Relaxed structures from a DFT study of Be on Zr's site in HfZrO4 (P-1)

They can include metastable forms and reference structures, such as a clean host or a free molecule. Learned potentials proposed many of the starting structures, and made any amorphous part.

A periodic cell (BeHf12O48Zr11), relaxed in DD-RSH-CAM with forces of up to 0.32 eV/Å left:
72
Lattice="-6.0065 5.1987 -5.2178 -6.0416 -5.2094 -5.2139 -3.3502 0.0228 10.493" pbc="T T T"
O -8.693 -1.036 -7.086
O -9.126 1.755 -6.859
Be -10.179 -0.981 -6.766
Hf -7.38 -2.412 -6.291
O -10.883 -1.331 -5.394
O -6.265 -3.926 -5.144
O -6.254 1.265 -5.104
O -11.403 1.41 -4.92
O -8.187 3.347 -4.569
O -8.12 -1.732 -4.421
Hf -9.836 -2.823 -4.1
Hf -4.761 -2.778 -4.056
Hf -9.905 2.434 -3.987
Zr -12.031 -0.166 -3.701
Zr -6.964 -0.219 -3.676
O -8.662 0.893 -3.404
O -10.51 -1.325 -2.725
O -5.334 -1.288 -2.691
O -5.25 3.842 -2.674
O -5.993 -3.774 -2.65
O -5.821 1.352 -2.48
O -10.917 1.345 -2.347
O -7.686 4.232 -1.905
O -12.836 -0.928 -1.846
O -7.675 -0.931 -1.825
O -2.49 -0.785 -1.828
Zr -9.342 0.203 -1.461
Zr -4.239 0.233 -1.497
Zr -14.474 0.245 -1.445
Hf -6.401 -2.462 -1.077
Hf -6.476 2.819 -1.067
O -3.05 1.715 -0.751
O -8.14 -3.557 -0.714
O -8.154 1.686 -0.717
O -10.059 -1.26 -0.083
O -4.893 -1.262 -0.086
O -10.462 1.287 0.243
O -5.368 1.271 0.156
O -12.431 -1.561 0.783
O -7.276 -1.634 0.761
O -7.22 3.586 0.751
Hf -8.92 -2.791 1.123
Hf -8.896 2.401 1.143
Zr -6.061 -0.222 1.539
Zr -0.877 -0.175 1.548
Zr -11.185 -0.201 1.647
O -2.631 0.84 1.813
O -7.668 0.965 1.917
O -7.682 -4.196 1.962
O -12.599 1.314 2.273
O -9.658 -1.292 2.543
O -9.579 3.887 2.533
O -4.508 -1.337 2.552
O -10.017 -3.819 2.781
O -9.956 1.358 2.798
O -4.887 1.358 2.792
O -6.839 -0.979 3.405
Zr -3.337 0.233 3.734
Zr -8.453 0.241 3.78
Hf -10.705 2.865 4.098
Hf -5.573 2.868 4.163
Hf -5.608 -2.383 4.262
O -7.239 1.701 4.527
O -7.193 -3.642 4.743
O -4.03 -1.253 5.136
O -9.157 -1.27 5.172
O -9.159 3.974 5.185
O -4.445 1.314 5.392
O -6.391 -1.585 6.042
Hf -8.049 2.409 6.349
Zr -5.156 -0.15 6.783
O -6.822 1.002 7.131

A periodic cell (BeHf12O48Zr11, charge -1, net moment 1 μB), relaxed in DD-RSH-CAM with forces of up to 0.39 eV/Å left:
72
Lattice="-6.0065 5.1987 -5.2178 -6.0416 -5.2094 -5.2139 -3.3502 0.0228 10.493" pbc="T T T"
O -8.709 -1.071 -7.087
Be -10.185 -0.96 -6.784
Hf -7.369 -2.398 -6.304
Hf -7.278 2.886 -6.276
O -8.942 1.598 -5.896
O -10.885 -1.321 -5.407
O -6.249 -3.945 -5.144
O -6.241 1.282 -5.079
O -11.46 1.424 -4.924
O -8.125 -1.726 -4.429
O -8.089 3.52 -4.431
Hf -9.832 -2.825 -4.108
Hf -9.838 2.409 -4.065
Zr -12.036 -0.155 -3.723
Zr -6.932 -0.242 -3.682
O -8.609 0.919 -3.387
O -10.5 -1.319 -2.747
O -5.319 -1.303 -2.713
O -5.259 3.825 -2.678
O -6.021 -3.745 -2.613
O -5.797 1.337 -2.464
O -10.898 1.35 -2.399
O -2.551 -0.953 -1.842
O -12.803 -0.874 -1.829
O -7.665 -0.915 -1.826
O -7.652 4.299 -1.819
Zr -9.348 0.21 -1.474
Zr -4.244 0.211 -1.497
Zr -14.469 0.273 -1.486
Hf -6.431 -2.455 -1.078
Hf -6.477 2.819 -1.064
O -8.194 -3.492 -0.736
O -8.162 1.699 -0.729
O -3.024 1.665 -0.747
O -10.064 -1.259 -0.119
O -4.888 -1.268 -0.1
O -10.47 1.304 0.195
O -5.364 1.268 0.151
O -12.4 -1.649 0.779
O -7.287 -1.629 0.785
O -7.198 3.54 0.784
Hf -8.962 -2.761 1.119
Hf -8.918 2.403 1.137
Zr -6.06 -0.22 1.538
Zr -0.853 -0.153 1.58
Zr -11.294 -0.144 1.627
O -2.625 0.879 1.845
O -7.741 -4.244 1.87
O -7.714 0.95 1.889
O -12.8 1.053 1.869
O -4.492 -1.326 2.528
O -9.567 3.906 2.537
O -9.656 -1.292 2.551
O -10.053 -3.827 2.773
O -10.021 1.4 2.815
O -4.904 1.368 2.771
O -6.807 -0.899 3.407
Zr -3.342 0.25 3.731
Zr -8.491 0.239 3.752
Hf -5.58 2.864 4.145
Hf -5.591 -2.357 4.198
O -7.277 -3.471 4.494
O -7.268 1.713 4.495
O -9.183 -1.233 5.146
O -4.009 -1.243 5.136
O -9.098 3.973 5.173
O -4.473 1.302 5.384
O -6.358 -1.614 6.015
Hf -8.057 -2.816 6.41
Hf -8.015 2.39 6.358
Zr -5.143 -0.192 6.777
O -6.809 0.953 7.135

A periodic cell (BeHf12O48Zr11, charge -2), relaxed in DD-RSH-CAM with forces of up to 0.20 eV/Å left:
72
Lattice="-6.0065 5.1987 -5.2178 -6.0416 -5.2094 -5.2139 -3.3502 0.0228 10.493" pbc="T T T"
O -8.464 -0.764 -7.003
Be -9.277 0.551 -6.971
Hf -7.4 -2.367 -6.302
Hf -7.356 2.842 -6.285
O -9.029 1.682 -5.979
O -11.032 -1.391 -5.172
O -6.263 -3.95 -5.15
O -6.242 1.256 -5.07
O -11.501 1.381 -4.92
O -8.133 3.499 -4.455
O -8.12 -1.739 -4.413
Hf -4.725 -2.872 -4.083
Hf -9.875 -2.793 -4.116
Hf -9.829 2.337 -4.136
Zr -6.919 -0.254 -3.668
Zr -12.03 -0.221 -3.698
O -8.603 0.882 -3.352
O -5.505 3.726 -2.796
O -10.477 -1.343 -2.661
O -5.31 -1.339 -2.722
O -6.003 -3.773 -2.621
O -10.895 1.318 -2.399
O -5.8 1.281 -2.444
O -12.825 -0.922 -1.807
O -7.653 -0.938 -1.814
O -2.538 -0.891 -1.833
O -7.707 4.306 -1.804
Zr -14.511 0.235 -1.483
Zr -9.322 0.214 -1.473
Zr -4.254 0.208 -1.492
Hf -6.433 -2.487 -1.081
Hf -6.431 2.872 -1.069
O -3.064 1.747 -0.798
O -8.208 -3.513 -0.745
O -8.148 1.697 -0.726
O -10.062 -1.272 -0.085
O -4.913 -1.29 -0.12
O -5.36 1.221 0.148
O -10.472 1.273 0.192
O -12.386 -1.677 0.845
O -7.286 -1.661 0.786
O -7.312 3.582 0.784
Hf -8.939 -2.82 1.119
Hf -8.913 2.405 1.127
Zr -11.148 -0.223 1.543
Zr -6.052 -0.249 1.525
Zr -0.89 -0.201 1.564
O -2.671 0.859 1.829
O -7.749 -4.264 1.902
O -7.722 0.925 1.886
O -12.78 0.988 2.023
O -4.512 -1.364 2.497
O -9.599 -1.326 2.509
O -9.601 3.895 2.513
O -10.078 -3.828 2.775
O -10.016 1.377 2.807
O -4.956 1.358 2.77
O -6.815 -0.93 3.423
Zr -3.367 0.228 3.702
Zr -8.478 0.24 3.759
Hf -5.601 -2.393 4.179
Hf -5.586 2.834 4.164
O -7.277 1.706 4.494
O -7.255 -3.561 4.562
O -4.061 -1.268 5.112
O -9.131 3.947 5.123
O -9.162 -1.266 5.153
O -4.48 1.282 5.381
O -6.363 -1.684 6.044
Hf -8.066 2.397 6.387
Zr -5.172 -0.207 6.773
O -6.84 0.93 7.111

A periodic cell (BeHf12O48Zr11, charge -1, net moment 1 μB), relaxed in DD-RSH-CAM with forces of up to 0.20 eV/Å left:
72
Lattice="-6.0065 5.1987 -5.2178 -6.0416 -5.2094 -5.2139 -3.3502 0.0228 10.493" pbc="T T T"
O -8.491 -0.752 -6.999
Be -9.259 0.592 -6.991
Hf -7.423 -2.356 -6.305
Hf -7.345 2.843 -6.277
O -9.026 1.703 -5.982
O -11.119 -1.371 -5.211
O -6.279 -3.941 -5.137
O -6.242 1.255 -5.077
O -11.482 1.379 -4.91
O -8.165 -1.729 -4.42
O -8.122 3.506 -4.447
Hf -9.845 -2.87 -4.074
Hf -4.727 -2.864 -4.08
Hf -9.812 2.354 -4.136
Zr -6.932 -0.262 -3.679
Zr -12.061 -0.116 -3.621
O -8.606 0.89 -3.345
O -5.498 3.7 -2.786
O -10.499 -1.349 -2.698
O -5.319 -1.344 -2.721
O -5.993 -3.786 -2.609
O -5.821 1.25 -2.46
O -10.909 1.317 -2.382
O -7.665 -0.954 -1.82
O -12.826 -0.88 -1.769
O -2.52 -0.88 -1.823
O -7.723 4.273 -1.813
Zr -9.334 0.187 -1.483
Zr -4.251 0.197 -1.494
Zr -14.536 0.25 -1.452
Hf -6.507 2.792 -1.171
Hf -6.435 -2.494 -1.079
O -3.088 1.756 -0.786
O -8.205 -3.53 -0.736
O -8.171 1.692 -0.734
O -10.068 -1.282 -0.1
O -4.915 -1.29 -0.117
O -5.356 1.229 0.15
O -10.452 1.273 0.205
O -12.382 -1.689 0.842
O -7.29 -1.673 0.788
O -7.125 3.514 0.794
Hf -8.96 -2.806 1.112
Hf -8.902 2.392 1.143
Zr -6.056 -0.261 1.526
Zr -11.162 -0.223 1.537
Zr -0.863 -0.205 1.571
O -2.653 0.856 1.844
O -7.771 -4.26 1.913
O -7.722 0.914 1.881
O -12.773 1.004 2.01
O -4.509 -1.365 2.508
O -9.617 -1.317 2.508
O -9.568 3.899 2.514
O -10.088 -3.818 2.779
O -4.938 1.343 2.776
O -10.007 1.39 2.797
O -6.814 -0.928 3.428
Zr -3.371 0.212 3.728
Zr -8.485 0.231 3.758
Hf -5.6 -2.383 4.199
Hf -5.598 2.833 4.154
O -7.285 1.712 4.48
O -7.263 -3.541 4.562
O -4.027 -1.276 5.135
O -9.128 3.958 5.139
O -9.184 -1.269 5.155
O -4.487 1.279 5.379
O -6.357 -1.675 6.049
Hf -8.053 2.385 6.375
Zr -5.163 -0.2 6.783
O -6.843 0.924 7.115
